We ran optPBE-vdW on the (100) surface of In3Ga2Sb5 (I-4m2) (6.7 Å film) and found that its electron affinity is 4.6 eV.
When the (11-20) face of rhombohedral AlGaAsSb (R3m, No. 160) (8.4 Å film) is calculated with LDA, the electron affinity is 4.2 eV.
When the (100) surface of FrTl2Cl3 (I4/mmm) (9.4 Å film) is calculated with r2SCAN+SOC, the electron affinity is 2.0 eV.
We ran MS1 on the (100) face of Ruddlesden-Popper barium orthostannate (I4/mmm, No. 139) (4.2 Å film) and found that its electron affinity is 1.6 eV.
When the (001) face of orthorhombic perovskite yttrium indium oxide (8.2 Å film) is calculated with GGA-PBEsol, the electron affinity is 4.0 eV.
We ran GGA-PBEsol on the (001) surface of YInGaN3 (P21) (10.6 Å film) and found that its electron affinity is 2.4 eV.
When a (010) film of Cu2SiS3 (about 11 Å thick (on the ordered crystal's own axes), with O for the outermost S) is calculated with GGA-PBEsol, the electron affinity is 4.3 eV.
When the (11-20) face of rhombohedral Sn4MgTe5 (R-3m, No. 166) (4.4 Å film) is calculated with GGA-PBEsol, the electron affinity is 3.7 eV.